Sr₂AgAl₃Ge₄ (P-4m2, tetragonal) by r2SCAN meta-GGA => imaginary part of the interband dielectric function at 0.5 eV 42, imaginary part of the interband dielectric function at 0.75 eV 22, imaginary part of the interband dielectric function at 1 eV 15, imaginary part of the interband dielectric function at 1.25 eV 8.2, imaginary part of the interband dielectric function at 1.5 eV 9.7, imaginary part of the interband dielectric function at 2 eV 20
Sc₂HfTaC₄ (P2/m, monoclinic) by r2SCAN meta-GGA => imaginary part of the interband dielectric function at 0.5 eV 38, imaginary part of the interband dielectric function at 0.75 eV 38, imaginary part of the interband dielectric function at 1 eV 25, imaginary part of the interband dielectric function at 1.25 eV 17, imaginary part of the interband dielectric function at 1.5 eV 14, imaginary part of the interband dielectric function at 2 eV 11
Pd₂NiSi (Cmcm, orthorhombic) by r2SCAN meta-GGA => imaginary part of the interband dielectric function at 3 eV 10, imaginary part of the interband dielectric function at 5 eV 6.6
BaAu₂Sn₂ (I4/mmm, tetragonal) by r2SCAN meta-GGA => imaginary part of the interband dielectric function at 0.5 eV 28, imaginary part of the interband dielectric function at 0.75 eV 23, imaginary part of the interband dielectric function at 1 eV 30, imaginary part of the interband dielectric function at 1.25 eV 20, imaginary part of the interband dielectric function at 1.5 eV 16, imaginary part of the interband dielectric function at 2 eV 12
La₂Mg₁₅Ag₂ (R-3m, rhombohedral) by r2SCAN meta-GGA => imaginary part of the interband dielectric function at 3 eV 12, imaginary part of the interband dielectric function at 5 eV 2.2
Bi₇Sb₃ (R3m, rhombohedral) by r2SCAN+rVV10 => imaginary part of the interband dielectric function at 3 eV 9.3, imaginary part of the interband dielectric function at 5 eV 3.4
AgAu₁₄Sn (P4/mmm, tetragonal) by r2SCAN meta-GGA => imaginary part of the interband dielectric function at 0.5 eV 115, imaginary part of the interband dielectric function at 0.75 eV 44, imaginary part of the interband dielectric function at 1 eV 21, imaginary part of the interband dielectric function at 1.25 eV 11, imaginary part of the interband dielectric function at 1.5 eV 8.0, imaginary part of the interband dielectric function at 2 eV 5.9
Cr₂Al (P-3m1, trigonal) by r2SCAN meta-GGA => imaginary part of the interband dielectric function at 3 eV 19, imaginary part of the interband dielectric function at 5 eV 9.0
Cu6Au5Si (Immm) by r2SCAN meta-GGA => imaginary part of the interband dielectric function at 0.5 eV 151, imaginary part of the interband dielectric function at 0.75 eV 66, imaginary part of the interband dielectric function at 1 eV 36, imaginary part of the interband dielectric function at 1.25 eV 22, imaginary part of the interband dielectric function at 1.5 eV 14, imaginary part of the interband dielectric function at 2 eV 8.9
ScMgRhIr (F-43m, cubic) by r2SCAN meta-GGA => imaginary part of the interband dielectric function at 0.5 eV 69, imaginary part of the interband dielectric function at 0.75 eV 17, imaginary part of the interband dielectric function at 1 eV 12, imaginary part of the interband dielectric function at 1.25 eV 17, imaginary part of the interband dielectric function at 1.5 eV 18, imaginary part of the interband dielectric function at 2 eV 14
Y₂Ni₃Cu₄ (Fmmm, orthorhombic) by r2SCAN meta-GGA => imaginary part of the interband dielectric function at 3 eV 13, imaginary part of the interband dielectric function at 5 eV 7.2
BaPd2SnP (P4/nmm) by r2SCAN meta-GGA => imaginary part of the interband dielectric function at 0.5 eV 36, imaginary part of the interband dielectric function at 0.75 eV 36, imaginary part of the interband dielectric function at 1 eV 25, imaginary part of the interband dielectric function at 1.25 eV 19, imaginary part of the interband dielectric function at 1.5 eV 15, imaginary part of the interband dielectric function at 2 eV 9.8
RhPtZnAl (P4mm, tetragonal) by r2SCAN meta-GGA => imaginary part of the interband dielectric function at 0.5 eV 74, imaginary part of the interband dielectric function at 0.75 eV 45, imaginary part of the interband dielectric function at 1 eV 24, imaginary part of the interband dielectric function at 1.25 eV 20, imaginary part of the interband dielectric function at 1.5 eV 17, imaginary part of the interband dielectric function at 2 eV 15
La₂Ni₃As (Fmmm, orthorhombic) by r2SCAN meta-GGA => imaginary part of the interband dielectric function at 3 eV 11, imaginary part of the interband dielectric function at 5 eV 7.1
Ca₃In₂Ga₄ (C2/m, monoclinic) by r2SCAN meta-GGA => imaginary part of the interband dielectric function at 0.5 eV 34, imaginary part of the interband dielectric function at 0.75 eV 22, imaginary part of the interband dielectric function at 1 eV 19, imaginary part of the interband dielectric function at 1.25 eV 24, imaginary part of the interband dielectric function at 1.5 eV 26, imaginary part of the interband dielectric function at 2 eV 27
La₂Ni₃IrSb₄ (P-4m2, tetragonal) by r2SCAN meta-GGA => imaginary part of the interband dielectric function at 3 eV 11, imaginary part of the interband dielectric function at 5 eV 7.8
Ca₂Pd₄ZnSb₃ (P-4m2, tetragonal) by r2SCAN meta-GGA => imaginary part of the interband dielectric function at 0.5 eV 72, imaginary part of the interband dielectric function at 0.75 eV 36, imaginary part of the interband dielectric function at 1 eV 22, imaginary part of the interband dielectric function at 1.25 eV 19, imaginary part of the interband dielectric function at 1.5 eV 19, imaginary part of the interband dielectric function at 2 eV 9.1
YHf2Pd9 (P4/mmm) by r2SCAN meta-GGA => imaginary part of the interband dielectric function at 0.5 eV 5.6, imaginary part of the interband dielectric function at 0.75 eV 5.8, imaginary part of the interband dielectric function at 1 eV 2.3, imaginary part of the interband dielectric function at 1.25 eV 4.6, imaginary part of the interband dielectric function at 1.5 eV 9.1, imaginary part of the interband dielectric function at 2 eV 30
BaNiIrZn (R3m) by r2SCAN meta-GGA => imaginary part of the interband dielectric function at 3 eV 13, imaginary part of the interband dielectric function at 5 eV 3.5
La3ZnIn2 (P4/mmm) by r2SCAN meta-GGA => imaginary part of the interband dielectric function at 3 eV 10, imaginary part of the interband dielectric function at 5 eV 6.0
Y₃Mg₃Pd₂Au (P-62m, hexagonal) by r2SCAN meta-GGA => imaginary part of the interband dielectric function at 3 eV 8.1, imaginary part of the interband dielectric function at 5 eV 4.7
AuZr₆N₄ (Cmcm, orthorhombic) by r2SCAN meta-GGA => imaginary part of the interband dielectric function at 0.5 eV 84, imaginary part of the interband dielectric function at 0.75 eV 51, imaginary part of the interband dielectric function at 1 eV 37, imaginary part of the interband dielectric function at 1.25 eV 27, imaginary part of the interband dielectric function at 1.5 eV 23, imaginary part of the interband dielectric function at 2 eV 17
Ba₂Zn₃GaAl₄ (P-4m2, tetragonal) by r2SCAN meta-GGA => imaginary part of the interband dielectric function at 3 eV 15, imaginary part of the interband dielectric function at 5 eV 5.5
AcRh3Sn2 (P6/mmm) by r2SCAN meta-GGA => imaginary part of the interband dielectric function at 0.5 eV 56, imaginary part of the interband dielectric function at 0.75 eV 35, imaginary part of the interband dielectric function at 1 eV 28, imaginary part of the interband dielectric function at 1.25 eV 21, imaginary part of the interband dielectric function at 1.5 eV 20, imaginary part of the interband dielectric function at 2 eV 17
TaV₂B₆ (P6/mmm, hexagonal) by r2SCAN meta-GGA => imaginary part of the interband dielectric function at 0.5 eV 88, imaginary part of the interband dielectric function at 0.75 eV 62, imaginary part of the interband dielectric function at 1 eV 43, imaginary part of the interband dielectric function at 1.25 eV 29, imaginary part of the interband dielectric function at 1.5 eV 21, imaginary part of the interband dielectric function at 2 eV 17
NpTe (Pm-3m) by r2SCAN+rVV10 => imaginary part of the interband dielectric function at 3 eV 8.2, imaginary part of the interband dielectric function at 5 eV 13
Nb₂Pd₉Au (P4/mmm, tetragonal) by r2SCAN meta-GGA => imaginary part of the interband dielectric function at 0.5 eV 25, imaginary part of the interband dielectric function at 0.75 eV 40, imaginary part of the interband dielectric function at 1 eV 43, imaginary part of the interband dielectric function at 1.25 eV 40, imaginary part of the interband dielectric function at 1.5 eV 50, imaginary part of the interband dielectric function at 2 eV 39
MnRhGa₂ (P4/mmm, tetragonal) by r2SCAN meta-GGA => imaginary part of the interband dielectric function at 3 eV 12, imaginary part of the interband dielectric function at 5 eV 10
TiTa₄Fe₅ (P4/mmm, tetragonal) by r2SCAN meta-GGA => imaginary part of the interband dielectric function at 0.5 eV 35, imaginary part of the interband dielectric function at 0.75 eV 20, imaginary part of the interband dielectric function at 1 eV 24, imaginary part of the interband dielectric function at 1.25 eV 27, imaginary part of the interband dielectric function at 1.5 eV 26, imaginary part of the interband dielectric function at 2 eV 24
TiVMo₆ (P4/mmm, tetragonal) by r2SCAN meta-GGA => imaginary part of the interband dielectric function at 3 eV 22, imaginary part of the interband dielectric function at 5 eV 17
Ti₂PdAs₂ (P6₃/mmc, hexagonal) by r2SCAN meta-GGA => imaginary part of the interband dielectric function at 0.5 eV 71, imaginary part of the interband dielectric function at 0.75 eV 48, imaginary part of the interband dielectric function at 1 eV 38, imaginary part of the interband dielectric function at 1.25 eV 28, imaginary part of the interband dielectric function at 1.5 eV 21, imaginary part of the interband dielectric function at 2 eV 18
Mg₂HfPd₃ (Cmmm, orthorhombic) by r2SCAN meta-GGA => imaginary part of the interband dielectric function at 0.5 eV 54, imaginary part of the interband dielectric function at 0.75 eV 32, imaginary part of the interband dielectric function at 1 eV 34, imaginary part of the interband dielectric function at 1.25 eV 25, imaginary part of the interband dielectric function at 1.5 eV 20, imaginary part of the interband dielectric function at 2 eV 16